Computed values

With r²SCAN+rVV10, we obtain for SnHg$_{3}$Te$_{2}$F$_{6}$ (C2/m) an occupation n_5s per Te atom of 1.9, an occupied Te 5s band center relative to the valence band maximum of -10.16 eV, an occupation n_5p per Te atom of 4.4, an occupied Te 5p band center relative to the valence band maximum of -1.40 eV, an occupation n_2p per F atom of 5.7 and an occupied F 2p band center relative to the valence band maximum of -2.99 eV.